1. α-cristobalite GeO2, +1.5% strain applied along the [100] axis: DFT (PBEsol) energy relative to the unstrained cell 0.414 meV/atom, uniaxial stress, positive in tension 0.596 GPa
2. Ti2Pt2S3Se5 in Pm, +2.25% uniaxial strain along [001], other dimensions held: r²SCAN+D3(BJ) energy relative to the unstrained cell 0.862 meV/atom, uniaxial stress, positive in tension 0.615 GPa
3. Ba2LaNbO6 in C2/m, +2% uniaxial strain along [100], other dimensions held: PET-MAD-S 1.6 (machine-learned potential) energy relative to the unstrained cell 3.926 meV/atom, uniaxial stress, positive in tension 3.808 GPa
4. L10 AuCu in P4/mmm, +2% uniaxial strain along [100], other dimensions held: PET-OMAD-S (machine-learned potential) energy relative to the unstrained cell 3.255 meV/atom, uniaxial stress, positive in tension 3.518 GPa
5. Rb2In2PbSn in P4mm, applied [001]–[110] shear of +5.4%: HISS energy relative to the unstrained cell 2.131 meV/atom, shear stress 0.385 GPa
6. GaAl2N2P in Cm, (100) in-plane biaxial strain of +1.2%: PET-OMat-S (machine-learned potential) energy relative to the unstrained cell 3.487 meV/atom, mean in-plane stress, positive in tension 3.298 GPa
7. Mg2AgZn2Hg in C2/m, (001) in-plane biaxial strain of +0.75%: BEEF-vdW (remark: doubtful) energy relative to the unstrained cell 0.769 meV/atom
8. Cs4Cu4Te3Se in Cm, -4.5% strain applied along the [100] axis: DFT (PBEsol) energy relative to the unstrained cell 4.339 meV/atom, uniaxial stress, positive in tension -0.759 GPa
9. NaFeS3 in R-3, (0001) in-plane biaxial strain of +2%: hybrid DFT (HSE06) energy relative to the unstrained cell 6.867 meV/atom, mean in-plane stress, positive in tension 2.821 GPa
10. SiGe in P-4m2, +1% strain applied along the [100] axis: Tersoff (force field) energy relative to the unstrained cell 0.952 meV/atom, uniaxial stress, positive in tension 1.439 GPa
11. Y2ScInN4 in Cmmm, -3% strain applied along the [010] axis: DFT (PBEsol) energy relative to the unstrained cell 9.974 meV/atom, uniaxial stress, positive in tension -8.236 GPa
12. L12 FePt3 in Pm-3m, -0.8% biaxial strain in the (001) plane: PET-OMat-S (machine-learned potential) (remark: not the ground state) energy relative to the unstrained cell 1.428 meV/atom, mean in-plane stress, positive in tension -1.980 GPa
13. Ga2Se2Te in I41md, -4.5% biaxial strain in the (110) plane, other dimensions held: TPSS energy relative to the unstrained cell 19.60 meV/atom, mean in-plane stress, positive in tension -2.469 GPa
14. InGa2AsSb2 in P3m1, -3.6% biaxial strain parallel to (0001), zero out-of-plane strain: SevenNet-0 (machine-learned potential) energy relative to the unstrained cell 23.66 meV/atom, mean in-plane stress, positive in tension -3.786 GPa
15. chalcopyrite AgGaS2 in I-42d, (001) in-plane biaxial strain of -1.5%: MACE-MPA-0 (machine-learned potential) energy relative to the unstrained cell 1.740 meV/atom, mean in-plane stress, positive in tension -0.851 GPa
16. HfZr2 in P6/mmm, (0001) in-plane biaxial strain of -1.5%: SevenNet-l3i5 (machine-learned potential) energy relative to the unstrained cell 6.886 meV/atom, mean in-plane stress, positive in tension -3.249 GPa